Q: What does DFT-PBEsol give for GeTi2C2Sn (I-4m2)?
A: The mean atomic volume is 16.8 Å³/atom.